clean p(2×2)-reconstructed Si(100) surface with asymmetric dimers, band of the Si-N stretch of N bonded to two C and Si (mixed with the motion of the slab's own bonds; one mode per cell) at the reacting site after the step Hf(NEtMe)4 → Hf(NEtMe)3* + NEtMe*, cell area 1.2 nm² | rev-vdW-DF2 (remark: the product may have lower forms) | harmonic wavenumber 651 cm-1